Calculations on electron carriers in tetragonal ordered MgSe0.5S0.5 (space group P-4m2) with r²SCAN with spin–orbit coupling yield a S (300 K, doping 1e+18 cm⁻³) of -329 μV/K, a S (300 K, doping 1e+19 cm⁻³) of -148 μV/K and a S (300 K, doping 1e+20 cm⁻³) of -44 μV/K.